| Compound | Space group | System | Theory | Remark | Result |
|---|---|---|---|---|---|
| amorphous In-Zn-O with In:Zn = 1:2 | - | Zn atom (bonded to 4 O at 1.97 to 2.08 Å), quenched sample no. 4, free of defects | r2SCAN with semicore states | such values missed their lab check; a learned potential made the glass | quadrupole coupling C_Q of ⁶⁷Zn -20.0 MHz |
| monoclinic HfO2 | P21/c | S on O's site next to Zr on Hf's site, in its lowest form at each charge | HSE06 | the supercell may bias an open shell's anisotropy; its two charges lie on unlike sites or axes; not checked against measurements | transition level above the valence band top at a hydrostatic volume change of -1.5% (0/-1) 5.347 eV; transition level above the valence band top at a hydrostatic volume change of +1.5% (0/-1) 5.250 eV; transition level above the valence band top at -2% biaxial strain in the (001) plane (0/-1) 5.381 eV; transition level above the valence band top at +2% biaxial strain in the (001) plane (0/-1) 5.225 eV; transition level above the valence band top at -1% strain under uniaxial stress along [100] (0/-1) 5.344 eV; transition level above the valence band top at +1% strain under uniaxial stress along [100] (0/-1) 5.236 eV |
| In-Ga-Zn oxide (amorphous, 3:1:2 metal atomic ratio) | - | metal with a share of the trapped electrons at interstitial H (charge -1; with two electrons trapped on metals) | r²SCAN | such values missed their lab check; a learned potential made the glass; most sites may ionize in a larger cell; some sites include a lasting rearrangement of the glass; most sites are probably less stable than at charge +1 | size of the quadrupole coupling C_Q of ⁷¹Ga (mean over 7 sites where that is Ga) 19.1 MHz; size of the quadrupole coupling C_Q of ⁷¹Ga (lowest of 7 sites where that is Ga) 10.7 MHz; size of the quadrupole coupling C_Q of ⁷¹Ga (highest of 7 sites where that is Ga) 28.3 MHz; scatter (1σ) of the size of the quadrupole coupling C_Q of ⁷¹Ga (over 7 sites where that is Ga) 6.5 MHz |
| alpha-Al₂O₃ | R3̄c | F_O–N_O complex, charge -1, spin 1/2, about C1 symmetry, nucleus: F with 3 Al at 1.75 to 2.10 Å, part of the defect, 2.41 Å from the atom with the most spin | PBEsol on HSE06 geometries | this charge is never the stable one | net spin on the atom (in its Voronoi cell) 0.117 electrons |
| an O vacancy near the interface of GeO2 on Ge(001) | - | 0.6 Å into the amorphous GeO2 from interface 1, total charge 0, reaction: among the atoms of Ge-Ge + NH3, a step that breaks N-H and forms Ge-H | HISS | one path at one site in one model; a more direct path may be much lower; an end point may not be fully relaxed; the path dips below its start; not checked against measurements | forward barrier 0.36 eV |
| NbAl₃ | I4/mmm | Sᵢ, in equilibrium with S₂ at 1 bar, compound phases excluded | RPBE on rescaled r2SCAN geometries | not checked against measurements | log10 of the solubility in S atoms per host atom (100 °C) -48.7; log10 of the solubility in S atoms per host atom (400 °C) -29.3; log10 of the solubility in S atoms per host atom (800 °C) -20.3 |
| polar orthorhombic (Pca21) ZrO2 with Ba on 6.25% of the cation sites and Ta on 12.5% of the cation sites | - | stress-free, one quasi-random Zr26Ta4Ba2O64 cell, single domain, axis 1 the long one and 3 along the polarization as counted from fluorite | r2SCAN+rVV10 | not checked against measurements | piezoelectric constant d33 -2.0 pm/V; piezoelectric constant d31 -5.0 pm/V; piezoelectric constant d32 -4.8 pm/V; piezoelectric constant d15 -4.3 pm/V; piezoelectric constant d24 7.2 pm/V; piezoelectric constant d33,f of a clamped film (along c) -5.08 pm/V |
| zinc-blende CdTe | F-43m | vacancy of Cd next to a vacancy of Cd, charge -2, atom: Cd with 3 Te at 2.76 to 2.79 Å, 5.1 Å from the defect | PBEsol ΔSCF on r2SCAN geometries | such values missed their lab check, which had only other elements | core-level Cd 3d binding-energy shift (relative to the perfect crystal) 0.13 eV |
| LiTaO₃ | R3c | LiNbO₃ structure, (112̄0) biaxial tension, equal in-plane strains, zero out-of-plane normal stress | PBEsol | the structure may change to another form before the highest stress; past the first instability in r2SCAN | mean in-plane true stress (at 17% biaxial strain) 15.8 GPa; mean in-plane true stress (at 18% biaxial strain) 13.4 GPa |
| adsorbate-free Ir(111) | - | surface Ir atom (bonded to 9 Ir, and to 2 C of the adsorbate; 0.1 Å above the adsorbate-free surface's top heavy atom) beside intact adsorbed RuCp2, adsorbed at an areal density of 0.98/nm² | r2SCAN ΔSCF on r2SCAN+rVV10 geometries | its lab check passed, but had no case like this; partly dissociated, with a bond stretched by over 18%; at best metastable, as a reacted form is lower | core-level Ir 4f7/2 binding energy (from the Fermi level, calibrated to one measured line) 60.66 eV; core-level Ir 4f7/2 binding-energy shift (relative to the substrate's own line) -0.15 eV; initial-state part of the Ir 4f7/2 shift (relative to the substrate's own line) -0.35 eV; final-state (screening) part of the Ir 4f7/2 shift (relative to the substrate's own line) 0.20 eV |
| interstitial H atom near the interface of a HfO₂ layer on Ge(001) | - | 1.2 Å into the Ge from interface 2, the lower (001) face of Ge against HfO2, bonded to 1 O at charge +1, bonded to 1 O at charge -1, Fermi level at the VBM of Ge, against H2 molecules | HISS | one site in one model; includes a wider rearrangement of the stack; the H stays a proton, with its electrons on the stack's own atoms; its depth differs with its charge; not checked against measurements | formation energy (charge -1) 1.38 eV |
| Ge(001)-(2×1), bare except at the reaction site | - | reaction BCl* → B* + Cl* (decomposition of an adsorbed fragment; the group's Cl moves to a surface Ge atom that is bonded to its site) bridging neighbouring atoms of two dimers in one row (Ge and Ge), lateral cell area of 2.56 nm² | HSE06-D3(BJ)//r2SCAN+rVV10 | r2SCAN+rVV10 missed its lab check on barriers; the reference surface relaxed to a lower form; the surface rearranged as it relaxed | activation barrier 1.58 eV; reverse barrier 0.89 eV |
| 4H-SiC | P6₃mc | B_C–Sc_Si complex, 4H polytype, charge -1, spin 1/2, on the hexagonal site of C and the quasi-cubic site of Si, about Cs symmetry, nucleus: B with 3 Si at 1.90 to 1.91 Å and 1 Sc at 2.15 Å, part of the defect and with the most spin | DD-PBE0 on HSE06 geometries | - | isotropic ¹¹B hyperfine coupling a 39.4 MHz; axial ¹¹B hyperfine coupling b (A∥ = a + 2b) 35.8 MHz; quadrupole coupling eQVzz/h of ¹¹B 2.01 MHz; net spin on the atom (in its Voronoi cell) 0.536 electrons |
| GeF₃-NHGe(OH)₃ + HF/H₃O⁺ reaction (aq, Ge–N cleavage, cluster model of oxidized Ge nitride surface) | - | 1 M pre-complexed etchant, +3 explicit H2O, associative route | PBE0-D3(BJ)/SMD//B3LYP-D4 | this method missed its lab check; the change with temperature is unreliable; rough, as its top isn't a saddle | log10 of the Eyring rate per bond in s⁻¹ (80 °C, 1 mol/L of preassociated etchant) 6.5 |
| ZnO(0001) (wurtzite, hydroxylated, 5.6 bridging OH/nm²) | - | Cl atom (bonded to Cl, and to O of the surface) of intact adsorbed Cl2, adsorbed at an areal density of 0.92/nm² | PBEsol ΔSCF on r2SCAN+rVV10 geometries | its lab check passed, but had no case like this; the slab has an unscreened polarization field; partly dissociated, with a bond stretched by over 18%; the slab's own field lowers the top's lines by roughly 0.2 eV against the substrate's; at best metastable, as a reacted form is lower; a bond of the surface opens; less sure, as electrons probably drifted into a level that the hole pulls down | core-level Cl 2p3/2 binding energy (from the vacuum level of the adsorbate-free surface, calibrated to one measured line) 203.50 eV |
| surface reaction Ru(CO)₅(ads) → Ru(CO)₄(ads) + CO(ads) on Ru(0001) at an initial CO coverage of 3.8 nm⁻² | - | lateral cell area: 1.59 nm² | harmonic transition-state theory on rev-vdW-DF2 | this method missed its lab check on clean surfaces' barriers; the saddle is mainly another motion than the bond's breaking; may be too fast, as any rise to the separated fragments isn't counted | log10 of the reaction probability per collision from the gas (300 °C, if the layer doesn't block it) 0.0 |
| antipolar Pbca ZrO₂ co-doped with 6.25% Y on the cation sublattice and 3.12% Cl on the anion sublattice | - | zero external stress, random alloy modelled by one Zr₃₀Y₂O₆₂Cl₂ SQS | r2SCAN+rVV10 | not checked against measurements | energy relative to the polar Pca21 phase -16.4 meV per formula unit |
| AlAs | F-43m | in compression along [100], other stresses relaxed | r²SCAN | - | transverse strain (along [010], at 24% compressive strain) 9.5 %; transverse strain (along [010], at 26% compressive strain) 10.3 %; transverse strain (along [010], at 28% compressive strain) 11.2 %; transverse strain (along [010], at 30% compressive strain) 12.1 % |
| gaseous Zr(OMe)4(CO) | - | name: carbonyltetramethoxozirconium | G0W0@ωB97X-D3(BJ)//ωB97X-D3(BJ) | not checked against measurements | binding energy of occupied level 13 (counted from the highest, with levels of like energy grouped) 19.9 eV; binding energy of occupied level 14 (counted from the highest, with levels of like energy grouped) 21.6 eV; binding energy of occupied level 15 (counted from the highest, with levels of like energy grouped) 29.6 eV; binding energy of occupied level 16 (counted from the highest, with levels of like energy grouped) 35.9 eV; binding energy of occupied level 17 (counted from the highest, with levels of like energy grouped) 37.0 eV |
| (111) BaF₂ | - | reaction Ba* + F* + SiH4(g) → BaH* + SiH3F(g) at a top Ba atom (originally bonded to 7 F), A = 1.48 nm² per surface cell | RPBE//r2SCAN+rVV10 | not checked against measurements | reaction energy of the ligand's uptake 1.34 eV |
| RhCl(PF₃)₂* → RhCl(PF₃)* + PF₃* on Rh(100) | - | - | rev-vdW-DF2 | this method puts whole depositions too far uphill; a bond is so stretched that an adsorbate may be little more than its pieces | reaction energy (each species adsorbed separately) -0.25 eV |
| amorphous In2O3 | - | In atom (bonded to 6 O; to 7 O without the defect; 2.39 Å from the defect) at an O vacancy holding one H (charge +1; as H on metal; the missing O was bonded to 4 In; nearest metals In at 2.0 Å, In at 2.4 Å, In at 2.5 Å, In at 2.6 Å and In at 3.4 Å) | r²SCAN | such values missed their lab check, which had only other elements; a learned potential made the glass | quadrupole coupling C_Q of ¹¹⁵In 168 MHz; field-gradient asymmetry η 0.77 |
| In-Ga-Zn oxide (amorphous, 2:3:1 metal atomic ratio) | - | In atom (bonded to 4 O; to 5 O without the defect; 2.30 Å from the defect) at an O vacancy (charge +2; the missing O was bonded to 1 In, 1 Ga and 1 Zn; nearest metals Zn at 1.7 Å, Ga at 1.9 Å, In at 2.3 Å, Ga at 3.5 Å and Ga at 3.8 Å) | r²SCAN | not checked against measurements; a learned potential made the glass; without the cell's charged background, about 0.2 eV higher per unit of positive charge; with the core hole its sign may differ | initial-state In 1s binding-energy shift (relative to its element's mean in the defect-free film) 0.50 eV; initial-state In 1s binding-energy shift (relative to the same atom without the defect) 0.86 eV |
| otherwise chlorine-covered, 2×1-reconstructed (001) surface of silicon | - | reaction Si2Cl6(g) → Si2Cl5* + Cl* (dissociative adsorption) at the two atoms of one dimer (bare Si and bare Si), lateral cell size 2.36 nm² | HSE06-D3(BJ)//r2SCAN+rVV10 | its k-points omit Γ, so the gap may be too wide | calculated gap of the thin slab with its surface states (before the step) 1.56 eV; highest occupied level of the slab (before the step, relative to vacuum) -6.32 eV; lowest unoccupied level of the slab (before the step, relative to vacuum) -4.76 eV; calculated gap of the thin slab with its surface states (at the transition state) 2.11 eV; calculated gap of the thin slab with its surface states (with the products adsorbed) 2.29 eV |
| the aqueous oxidation of the In-As bond of In(OH)2(H2O)-AsH2 (a cluster model of InAs) by H2O2 | - | 1 further explicit water, etchant at 1 mol/L, a second alternative to the lowest path found, multistep oxidation | LC-ωPBE-D3(BJ)/SMD//B3LYP-D4 | this method missed its lab check; the metal has fewer neighbors than in many solids, so may react far more easily than its film; the metal may hold too few waters; ωB97M-V's barriers on metals are below measured ones | Gibbs energy barrier at 25 °C (largest rise from the reactants or any minimum reached first) 159.2 kJ/mol |
| Cl-substituted γ-InSe (R3m, 6.25% Cl on the Se site, 1.1×10²¹ cm⁻³) | - | bulk layered host, neutral dopant superlattice, site next to 3 In on the +z side of its layer, pristine r2SCAN+rVV10 lattice constants, without spin-orbit coupling | LAK on r2SCAN+rVV10 geometries | not checked against measurements; the sampled k-points may miss some valleys | Fermi level above the conduction band edge (undoped host with as many electrons in jellium) 0.731 eV |
| reaction CH3* → CH2* + H* on Al-terminated Al3Ti(110) precovered with 8.6 CH3 per nm² | - | lateral cell area: 1.4 nm² | harmonic transition-state theory on r2SCAN+rVV10//rev-vdW-DF2 | the same calculation in rev-vdW-DF2 missed its lab check on clean surfaces' barriers; the surface itself rearranges; the layer rearranges into a lower form than its reference; an adsorbed state may be short-lived; the layer has a lower arrangement that the search missed; the layer is metastable; only an estimate, as no saddle converged; may be too fast, as any rise to the separated fragments isn't counted | log10 of the backward rate constant in s⁻¹ (300 °C, per site at unit coverages) 1.4 |
| cubic diamond (C) | - | Au_C, charge 0, spin 3/2, about Td symmetry, nucleus: C with 4 C at 1.52 to 1.54 Å, 5.07 Å from the atom with the most spin, mean of 12 alike | r2SCAN on HSE06 geometries | in a test radical the isotropic part was over 25% off the all-electron value | isotropic ¹³C hyperfine coupling a 2.35 MHz; axial ¹³C hyperfine coupling b (A∥ = a + 2b) 0.47 MHz |
| bare cubic TaN(100), distorted | - | surface Ta atom (bonded to 5 N, and to F of the adsorbate; 0.5 Å below the adsorbate-free surface's top heavy atom) beside adsorbed atomic F, coverage 0.65 per nm² | r2SCAN ΔSCF on r2SCAN+rVV10 geometries | its lab check passed, but had no case like this; the thin slab distorts; the surface is metastable, as it has a lower form; the slab is probably too thin, so it may be 0.4 eV off; its calibration, in a metal, may not carry over | core-level Ta 4f7/2 binding energy (from the Fermi level, calibrated to one measured line) 24.34 eV |
| a single S adatom on bare AlN(10-10) | - | - | rev-vdW-DF2 | not checked against measurements | adsorption energy from the free atom (negative if bound) -3.637 eV |
| MgZnO2 (Pmc21) with Sn on 3.12% of the Mg sites (6.6×10²⁰ cm⁻³) | - | ordered alloy, periodic array of neutral dopants, at the undoped r2SCAN lattice, site symmetry m | r²SCAN | not checked against measurements | mean nearest-neighbor distance of Sn 2.257 Å; shortest nearest-neighbor distance of Sn 2.129 Å; longest nearest-neighbor distance of Sn 2.626 Å; displacement of Sn from the lattice site 0.20 Å; mean nearest-neighbor distance of the replaced atom in the undoped host 1.964 Å |
| bare, unpassivated (001) surface of the C54 polymorph of TiSi₂ | - | N atom (bonded to H, C and Si, and to Si of the surface) of intact adsorbed SiH2(NHtBu)2, adsorbed at an areal density of 0.64/nm² | r2SCAN on r2SCAN+rVV10 geometries | the thin slab distorts; the surface is metastable, as it has a lower form; at best metastable, as a reacted form is lower | Bader charge of N (ground state) -1.60 e; Bader charge of N (with the core hole, counting its charge) -1.42 e; adsorbate's gain of Bader electrons with the core hole (which overstates the charge transfer) 0.53 |